{"compound": "double perovskite Ba2CoMoO6", "system": "biaxially strained by -2% in the (001) plane", "method": "SevenNet-l3i5 (machine-learned potential)", "strain energy Es [meV/atom]": 0.582, "average of the two in-plane principal stresses (tension taken as positive) [GPa]": -1.589}
{"compound": "ordered Sn0.5Si0.5O2", "space_group": "P21/c", "system": "+2% axial strain along [100] at fixed cross-section", "method": "PET-OMAD-S (machine-learned potential)", "strain energy Es [meV/atom]": 4.247, "axial stress under uniaxial loading (tensile positive) [GPa]": 6.813}
{"compound": "ordered Ba0.5Ca0.5F2", "space_group": "R-3m", "system": "biaxially strained by -1% in the (0001) plane", "method": "PET-MAD-S 1.6 (machine-learned potential)", "strain energy Es [meV/atom]": 1.190, "average of the two in-plane principal stresses (tension taken as positive) [GPa]": -1.147}
{"compound": "Bi1 Br6 Cs2 Li1", "space_group": "Fm-3m", "system": "uniaxial strain ε = +1% along [111]", "method": "MACE-MPA-0 (machine-learned potential)", "strain energy Es [meV/atom]": 0.239, "axial stress under uniaxial loading (tensile positive) [GPa]": 0.206}